DFT results

## C8H6Se2 (P2_1/c), fixed C8H6S2 cell
rVV10 results
calculated minimum direct band gap: 2.209 eV

## Sr2As2O2S3 (C2/m)
HSE06 hybrid DFT results
calculated band-gap energy: 1.84 eV

## KAcFeH6 (P3m1)
mBEEF results
remark: doubtful: it relaxed to a cell whose proportions differ from the given one's by over 8%
E_form: -0.38 eV atom⁻¹

## MoPt3Cu2 (P4/mmm)
HSE06 hybrid DFT results
DOS within ~0.2 eV of EF: 0.421 states/eV per atom

## SbCr2AlO6 (R3)
HSE06 hybrid DFT results
calculated band-gap energy: 2.63 eV

## A15 V3Co, under uniaxial strain of +1% in the [110] direction
HSE03 results
strain-induced change in total energy: 1.070 meV atom⁻¹
axial stress under uniaxial loading (tensile positive): 2.867 GPa

## RuCo3Ni4Ge4 (P3m1)
GGA-PBEsol results
E_form: -0.21 eV atom⁻¹

## BSe (R3m)
r2SCAN+rVV10 results
C33: 34.28 GPa
C44: 9.59 GPa
Poisson's ratio (Hill): 0.199

## YPd (Cmcm), fixed YCu cell
HSE06 hybrid DFT results
DOS within ~0.2 eV of EF: 0.531 states/eV per atom
avg. Fermi velocity vF: 5.574 10⁵ m/s
polycrystalline shear modulus in the Voigt-Reuss-Hill approximation: 31.45 GPa
Young's modulus (Voigt–Reuss–Hill average): 84.75 GPa
Poisson's ratio (Hill): 0.347
polycrystalline P-wave velocity: 4.275 km s⁻¹

## Ba2Fe2O5 (P4/mmm), ↑↑↓↓ spin order
r2SCAN meta-GGA results
total magnetic moment per atom: 0.00 Bohr magnetons per atom

## YSc2Pd3 (P4/mmm), biaxially strained by -1.6% in the (001) plane
vdW-DF-C09 results
DOS within ~0.2 eV of EF: 0.676 states/eV per atom

## ordered In0.5Ga0.5P0.25Sb0.75 (P3m1), at a pressure of 4 GPa
r2SCAN meta-GGA results
volumetric strain: -6.599 %